r²SCAN predicts that the N_O defect in amorphous InGaZnO4 with a low mass density of 5.53 g cm⁻³ (parent site O, CN = 3: Ga (1.86 Å), Zn (1.96 Å), In (2.11 Å)) (remark: a learned potential made the glass; not checked against measurements, and a related check on crystals missed; the RPA puts such levels lower in energy; one site in one model) has a transition level ε(+/-) measured down from the CBM of 0.70 eV.